[HSE06 at r2SCAN's lattice] wurtzite BeO, complex of boron substituting for beryllium and a beryllium-site vacancy, q = -1, point group Cs: minimum B-O bond distance at the defect site = 1.419 Å